First-principles data

* TaNb2C3 in P-6m2, on the lattice of TaMo2C3: PBEsol density of states within about 0.4 eV of the Fermi level 0.685 states/eV per atom
* HfNb2C2 in No. 166: optB88-vdW density of states within about 0.2 eV of the Fermi level 0.292 states/eV per atom
* NaAlS2 in No. 5, lattice fixed to that of NaAlSe2: PBEsol (remark: without LO-TO splitting) highest zone-center phonon frequency 491 cm⁻¹
* Li3Tl2Br5 in No. 12, (001) in-plane biaxial strain of +1%, no out-of-plane cell relaxation: MACE-MPA-0 (machine-learned potential) energy relative to the unstrained cell 0.757 meV/atom, mean in-plane stress, positive in tension 0.406 GPa
* Sn2SSe3 in C2: LDA (remark: doubtful: it relaxed to a cell whose proportions differ from the given one's by over 8%) mean electron effective mass 0.16 electron masses
* Zr2InN in R-3m: PBEsol (remark: without LO-TO splitting) highest zone-center phonon frequency 526 cm⁻¹
* Sc2C in No. 164, (0001) plane strained biaxially by +1%: LDA (remark: without LO-TO splitting) highest zone-center phonon frequency 473 cm⁻¹
* KAgAl2S4 in No. 121: PBEsol static dielectric constant 7.7
* BaGeAs2O8 in No. 12, (001) plane strained biaxially by -1%: DD-r2SCANH calculated band gap 7.14 eV
* MnNi2CuN in No. 123: r²SCAN (remark: not the ground state; without LO-TO splitting) highest zone-center phonon frequency 618 cm⁻¹
* CuAg2Pd in No. 139: HSE06 (remark: doubtful) mean Fermi velocity 12.54 10⁵ m/s
* TiV4W in No. 216, (001) plane strained biaxially by +2%: r²SCAN density 8.316 g/cm³, mean distance to the nearest neighbour 2.589 Å, shortest distance from Ti to its first shell of neighbours 2.887 Å, longest distance from Ti to its first shell of neighbours 3.047 Å, strain normal to the (001) plane -2.488 %
* Zr2CrN in No. 164: PBEsol net magnetic moment 0.00 μB per atom
* BeZn2STe2 in No. 186: r2SCAN+D3(BJ)-ATM volume 23.2 Å³ per atom
* Cs2TiCl4Br2 in C2/m: r²SCAN lowest optical phonon at the zone centre (negative if imaginary) 36.12 cm⁻¹, mean electronic relative permittivity 3.332, long-wavelength refractive index (mean over directions) 1.825
* PbGeTe3 in No. 162: LAK density of states within about 0.4 eV of the Fermi level 0.458 states/eV per atom
* TaNb2N3 in Cm: RPA@r2SCAN formation energy -1.24 eV per atom
* ordered Hg0.5Cd0.5Te in No. 156, lattice fixed to that of PbCdTe2: HSE06 calculated smallest direct gap 0.411 eV
* ordered AlP0.4As0.6 in No. 8: WC (remark: doubtful: it includes the strain energy of another functional's geometry) formation energy -0.52 eV per atom
* MoAs2 in No. 12, (001) in-plane biaxial strain of +1.6%, no out-of-plane cell relaxation: PET-MAD-S 1.6 (machine-learned potential) energy relative to the unstrained cell 7.833 meV/atom, mean in-plane stress, positive in tension 4.354 GPa
* ordered Ga0.5Al0.5N in No. 59, strained +1.5% in shear between [010] and [001]: LDA calculated smallest direct gap 2.208 eV
* cubic Pt3Al, (110) plane strained biaxially by +1.6%: HISS+SOC calculated band gap 0.00 eV
* ZnInGaTe3S in No. 1: r2SCAN+D3(BJ) energy of mixing from ZnInGaTe4 and ZnInGaS4 in the I-4 structure 26.28 meV/atom
* SrMgAg5 in No. 119, uniaxial [001] strain of +1.5%: PBEsol volume 20.1 Å³ per atom
* IrPd3Cu4 in No. 123: BLYP density of states within about 0.2 eV of the Fermi level 0.904 states/eV per atom
* CaPtCN in P4/nmm: MACE-MPA-0 (machine-learned potential) formation energy -0.46 eV per atom
* ordered FrBa0.5Sr0.5F3 in No. 225, (111) plane strained biaxially by -2%: HSE06 (remark: doubtful: the cell may not be fully relaxed) volume 23.8 Å³ per atom
* GeS2 in No. 137: DD-PBE0 calculated band gap 2.39 eV [lab value: GeS2 (amorphous): optical gap 3.15 eV]
* MgHfZrPd in No. 99: mBEEF formation energy -0.48 eV per atom
* Zr3Cu3SiGe2 in No. 189: PBEsol (remark: without LO-TO splitting) highest zone-center phonon frequency 313 cm⁻¹
* Hf2SiO in No. 194, (0001) plane strained biaxially by +0.5%: PBEsol volume 14.3 Å³ per atom
* MgInGa4Se8 in No. 216: r²SCAN density 5.287 g/cm³, mean distance to the nearest neighbour 2.586 Å, lattice constant a 10.97 Å, mean distance from the Se site to its 4 nearest neighbours 2.617 Å